YNiIr$_2$Al$_4$ [R$\bar{3}$m]
functional: DFT-r2SCAN
mean Bader charge (Y): 1.61 e
mean Bader charge (Ni): -0.94 e
mean Bader charge (Ir): -3.70 e
mean Bader charge (Al): 1.68 e

Mg2Zr2CuAgAu2 [P-4m2]
functional: DFT-r2SCAN
mean Bader charge (Mg): 1.58 e
mean Bader charge (Zr): 1.59 e
mean Bader charge (Cu): -1.06 e
mean Bader charge (Ag): -1.11 e
mean Bader charge (Au): -2.08 e

SrPd$_6$Cu$_6$ [Immm]
functional: DFT-r2SCAN
mean Bader charge (Sr): 1.36 e
mean Bader charge (Pd): -0.31 e
mean Bader charge (Cu): 0.08 e

Sr$_3$Au$_9$In$_2$ [Immm]
functional: DFT-r2SCAN
mean Bader charge (Sr): 1.47 e
mean Bader charge (Au): -0.62 e
mean Bader charge (In): 0.60 e